| Crystal | Symmetry | System | Method | Remark | Result |
|---|---|---|---|---|---|
| PtNiGeSi (100) surface | Pmn2_1, no. 31 | 3.5 Å thin film | GGA-PBEsol | - | surface energy σ 1.37 J m-2 |
| Co3Pt2Ni3 | P4mm, no. 99 | - | AM05 | - | density of electronic states g(E) within roughly 0.4 eV on either side of the Fermi level 1.272 states/eV per atom; spin polarisation near the Fermi level -52.93 %; maximum site-projected spin moment 1.785 μ_B |
| HfZr | P-6m2 | (11-20) surface, 16.1 Å film | r2SCAN+rVV10 | - | vacuum work function 3.17 eV |
| Mo6SnS8 | R-3 | neutral H interstitial, 30-atom cell | GFN1-xTB (tight binding) | - | density of electronic states g(E) within roughly 0.4 eV on either side of the Fermi level 0.462 states/eV per atom |
| SiO2 | - | (110) film, thickness ≈ 12 Å | HSE06 hybrid DFT | - | electron affinity χ 3.45 eV |
| In5Al3N8 | Cm | neutral In vacancy (site 3 of 5), 32-atom cell | GGA-PBEsol | - | avg. 1NN radial relaxation around the defect (+ outward, − inward) 0.124 Å; largest host-atom relaxation distance 0.182 Å |
| CdHgSSe | P3m1, no. 156 | - | Stillinger-Weber (force field) | - | G_H 27.85 GPa; Young's modulus E in the Hill approximation 72.25 GPa; C11 99.77 GPa; C12 42.68 GPa; C13 36.99 GPa; C33 101.1 GPa |
| ScSb3Se2Te4 | - | neutral Se-on-Sb antisite defect (Se_Sb) (site 1 of 3) in a sheet, 20-atom supercell, referenced to the pure elements | GGA-PBEsol | doubtful: it includes the strain energy of another functional's geometry | ΔE_f 1.00 eV |